Computed values

formula	space group	system	functional	remark	result
hafnium oxide	Pca2_1	strontium–strontium complex (Sr_Hf–Sr_Hf), charge -1, spin 1/2, about C1 symmetry, nucleus: Sr with 8 O at 2.31 to 3.12 Å, part of the defect, 3.35 Å from the atom with the most spin	DD-PBE0 on HSE06 geometries	the electron may be partly the host's own; the isotropic part lacks core polarization	isotropic HFC of ⁸⁷Sr 0.02 MHz; axial part (A∥ − A_iso)/2 of the ⁸⁷Sr hyperfine interaction -0.05 MHz
hexagonal La2O3	P-3m1	Ge on La's site next to interstitial O, charge 0, spin 1/2, about C1 symmetry, nucleus: La with 7 O at 2.36 to 2.72 Å, 2.49 Å from the atom with the most spin	PBEsol on HSE06 geometries	this charge is never the stable one	local spin population from Voronoi analysis 0.021 electrons
PtSSe/SnS2 heterobilayer (PtSSe on top, ordered S-Pt-Se from the bottom) at the midpoint between the AbC AcB and AbC BaC stackings	-	stacking listed bottom to top, anions in uppercase, layers strained to a common in-plane lattice constant	DFT (LDA)	not checked against measurements	total energy relative to the AbC AcB stacking 17.61 meV per unit cell; interlayer distance between facing atomic planes 2.845 Å; electrostatic potential jump from the vacuum below to the vacuum above 571.7 mV
thermal ALD of Rh on Rh(211) using Rh(C2H4)2(acac) and H2	-	doses: 10 Pa for 2 s then 100 Pa for 10 s, with 5 s purges, acac: acetylacetonate	a mean-field microkinetic model on optB88-vdW//rev-vdW-DF2 (worse than guessing on published processes)	this model missed its lab check; every site acts as a step edge in the model; the model has no sink for the precursor's carbon, so any that stays limits growth; saturation is unsure, as dense layers rebuild the surface	minimum ALD-window substrate temperature (50–400 °C scanned) 175 °C
transition state of the gas-phase protolysis Co(EtCp)2 + HCOOH → Co(EtCp)(HCOO) + EtCpH	-	doublet path; EtCpH: 1-ethylcyclopentadiene	ωB97X-D3(BJ)	-	bond-breaking Co···C distance 2.20 Å; order of the breaking cobalt-carbon bond from Mayer analysis 0.96; bond-breaking H···O distance 1.21 Å; order of the breaking hydrogen-oxygen bond from Mayer analysis 0.46; Co-O distance (forming bond) 1.96 Å; Co–O Mayer bond order (forming bond) 0.47
reactant complex (RC) of the protolysis Ta(NH2)3F2(g) + NH3(g) → Ta(NH2)4F(g) + HF(g)	-	singlet state	ωB97X-D3(BJ)	-	Ta–F distance (bond broken in the reaction) 1.94 Å; Mayer bond order of the Ta–F bond broken in the reaction 0.89; H–N distance (bond broken in the reaction) 1.02 Å; Mayer bond order of the H–N bond broken in the reaction 0.96; Ta–N distance (bond formed in the reaction) 2.37 Å; Mayer bond order of the Ta–N bond formed in the reaction 0.36
H-covered Ge(001)-2×1	-	reaction BCl3(g) + H* → BCl2* + HCl(g) (exchange with a surface group; the two bonds swap partners) at a surface Sn atom next to Ge, periodic surface cell, 2.56 nm²	ωB97M-V//r²SCAN+rVV10 with a CCSD(T) cluster correction	not checked against measurements	forward reaction barrier from the adsorbed state 1.63 eV; transition state energy with respect to the isolated reactants 1.27 eV; reverse barrier from the adsorbed products 1.01 eV; effective energy barrier including the desorption step (largest climb from any state to any later state) 1.63 eV
amorphous In-Zn oxide (In:Zn = 1:1)	-	Zn atom (bonded to 4 O; 3.75 Å from the defect) at an O vacancy holding one H (charge -1; as H on metal; the missing O was bonded to 1 In and 2 Zn; nearest metals Zn at 1.8 Å, In at 2.4 Å, Zn at 2.4 Å, In at 3.4 Å and Zn at 3.7 Å)	LAK on r²SCAN geometries	such values missed their lab check; a learned potential made the glass; it may ionize in a larger cell; metals trap two of the electrons, and in HSE06 such forms are almost never as stable as charge +1	⁶⁷Zn quadrupolar coupling constant C_Q 16.3 MHz
Ge(111), with one H on each top Ge atom	-	etch step (*Ge)GeH2(OH) + H2O(g) → *GeH + GeH2(OH)2(g) (H2O breaking the last Ge-Ge back bond), 1.25 nm² cell	r²SCAN+rVV10	this method missed its lab check on barriers	ΔE‡ relative to the adsorbed reactants 1.57 eV; barrier height relative to the separated reactants 1.21 eV; reverse barrier from the adsorbed products 1.11 eV
second intermediate in the aqueous cleavage of the Si-O bond of SiF3-OAl(OH)3⁻ (a cluster model of a silicate of Al) by acid hydrolysis with H3O⁺	-	3 further explicit waters, etchant at 1 mol/L, associative path; at this point: adduct	B3LYP-D4/C-PCM	-	r(Si–O_leaving) 1.712 Å
gas-phase ligand exchange Ir(cod)Cp + AlCl3 → Ir(cod)Cl + AlCpCl2	-	cod: 1,5-cyclooctadiene	collision-limit rate theory on ωB97M-V//ωB97X-D3(BJ)	not checked against measurements; no saddle was found, and the real rate may be far lower; one step's saddle wasn't found in DFT	log10 of an upper limit on the rate constant (cm³ molecule⁻¹ s⁻¹) at 100 °C in the high-pressure limit -30.4; log10 of an upper limit on the rate constant (cm³ molecule⁻¹ s⁻¹) at 200 °C in the high-pressure limit -25.6; log10 of an upper limit on the rate constant (cm³ molecule⁻¹ s⁻¹) at 300 °C in the high-pressure limit -22.5; log10 of an upper limit on the rate constant (cm³ molecule⁻¹ s⁻¹) at 400 °C in the high-pressure limit -20.3
transition state for diffusion of F into the Al-terminated θ-CuAl2(001) surface	-	F overlayer of 5.5 nm⁻² (4/cell), least-bound adatom between its lowest-energy sites at depth ≤ 2.15 Å and at 2.15–5 Å, the rest remaining on the surface	rev-vdW-DF2	-	frozen-host vibration frequency of the fluorine atom for the softer of its two modes transverse to the path 236 cm⁻¹; vibrational wavenumber of F in the frozen host (upper of two modes normal to the path) 324 cm⁻¹